{"compound": "pristine W(110)", "system": "reaction HfCl4 → HfCl3* + Cl* at a full inhibitor layer of butanoic acid (bound by nPrCOOH → C4H7O* + O* + ½ H2; 4.0 per nm²), less one molecule per cell,, A = 1.48 nm², P = 10 Pa", "method": "transition-state theory on r²SCAN+rVV10", "remark": "not checked against measurements; from a constrained structure, not a true saddle; the inhibitors move aside, over an unknown barrier; with estimated vibrations", "log10 k_r (reverse reaction, k_r in s⁻¹) at 250 °C": 12.5, "log10 of the forward rate per site in s⁻¹ at 250 °C, ignoring the reverse reaction": 4.1}